DFT results

RhClI2 (space group C2/m), sheet, 2 layers; DFT (r2SCAN); ionization potential (IP) 5.90 eV
beta-ZnMoO4; DFT-LDA; calculated E_g (direct) 2.098 eV [measured: band gap 3.22 eV (wolframite)]
tetragonal intermetallic BaMgAg (space group P4/nmm), neutral vacant Mg site (VMg), 24-atom supercell, referenced to the pure elements; DFT (PBEsol); defect formation enthalpy ΔH_f 1.00 eV
hexagonal hafnium tantalum boride (HfTaB4) (space group P6/mmm), Zr-for-Hf substitution (ZrHf), site fraction 1/4; r2SCAN+rVV10 (remark: doubtful); density of states within about 0.4 eV of the Fermi energy 0.228 states/eV per atom
AlBr4 (space group P-1), neutral H interstitial, 30-atom cell; HSE06+D3(BJ) (remark: doubtful: differences from other cells or methods may come from unequal k-meshes, smearings or other settings); maximum local spin moment 0.368 μB
hexagonal tantalum sulfide (Ta3S4) (space group P6_3/m); PET-OMat-S (machine-learned potential); modulus of rigidity (Hill average) 54.63 GPa; Young's modulus E in the Hill approximation 137.5 GPa; c11 147.7 GPa; c12 45.60 GPa; c13 72.25 GPa; c33 199.2 GPa
ε-FeSi-type NiSi; OFR2; density of states within about 0.4 eV of the Fermi energy 0.353 states/eV per atom
trigonal intermetallic YAuIn (space group P31m), neutral antisite Au on the Y sublattice (AuY), periodic cell with 27 atoms; r2SCAN+SOC; density of states within about 0.4 eV of the Fermi energy 0.430 states/eV per atom
tetragonal intermetallic BaRhAl6 (space group P4/mmm), neutral vacant Rh site (VRh), periodic cell with 32 atoms; DFT (r2SCAN); mean radial displacement of the defect's first coordination shell (positive outward) 0.077 angstrom; largest displacement magnitude among host-lattice atoms 0.078 angstrom
trigonal lanthanum yttrium copper silicide (LaYCu2Si2) (space group P-3m1), (11-20) slab, 4.1 Å thick film; DFT (r2SCAN) (remark: doubtful: the cells may differ in a second way, such as a distortion that only some of them made, so their differences needn't come from the stated change); E_surf 1.42 J/m2
Ti3Co3Ge2Si (space group P-62m), Ru substituting for Co, 16.7% Ru; DFT (r2SCAN) (remark: doubtful); density of states within about 0.4 eV of the Fermi energy 0.577 states/eV per atom; electron spin polarization in an energy window around E_F -3.75 %; total spin moment per cell 0.913 μB; maximum local spin moment 0.867 μB
tetragonal intermetallic PtAuSn4 (space group P4/mmm); DFT (PBEsol); c33 126.9 GPa; c44 7.18 GPa; VRH Poisson's ratio 0.431; longitudinal sound speed in the polycrystalline material 3.273 km/s; S-wave velocity of the polycrystalline material 1.142 km/s; θ_D^el 134.7 K
rhombohedral scandium cadmium tin oxide (Sc2CdSnO6) (space group R3), Ti-for-Sc substitution (TiSc) (site 2 of 2), site fraction 1/8; DFT (r2SCAN); lattice parameter a 5.413 angstrom; c 14.46 angstrom; ⟨d⟩ from the doped site to its 6 NNs 2.084 angstrom; change in cell volume per atom -0.563 %
hexagonal intermetallic Ba2SrAu6 (space group P6/mmm), (10-10) slab, 14.3 Å thick film; DFT (r2SCAN); E_surf 0.72 J/m2
alpha-Ta2C (space group P-3m1), Ge substituting for Ta, 1 in 18; PET-OMAD-S (machine-learned potential); substitution energy 3.23 eV
monoclinic CuAgSn2Zn2Mn2Se8 (space group C2); PBEsol+DMFT; max. long-lived d moment (PM state) 4.319 μB; largest instantaneous d-shell magnetic moment 4.377 μB